Simulation summary

| Crystal | Case | Method | Remark | Bader atomic charge q(Rh) in the electronic ground state [e] | Bader atomic charge q(Rh) in the core-hole final state, hole charge counted [e] |
|---|---|---|---|---|---|
| pristine Rh(111) | surface Rh atom (bonded to 9 Rh, and to O of the adsorbate; level with the adsorbate-free surface's top heavy atom) beside intact adsorbed RuO4, adsorbate coverage of 1.01 per nm² | r2SCAN on r2SCAN+rVV10 geometries | partly dissociated, with a bond stretched by over 18%; at best metastable, as a reacted form is lower | 0.10 | -0.03 |